r2SCAN+rVV10 predicts that a free-standing 6-cation-layer (100) slab of body-centred tetragonal P42/mnm AlN (Miller indices referred to a 5.3 × 5.3 × 3.1 Å cell, 2×1 surface cell, 2 HF adsorbed per 33 Å² cell on each surface) (remark: not checked against measurements) has a surface stress along the 6.19 Å cell edge (tensile positive) of 0.30 N/m, a transverse surface stress (90° to the 6.19 Å cell axis, tensile > 0) of 2.20 N/m and a magnitude of the surface shear stress along the 6.19 Å cell edge of 0.00 N/m.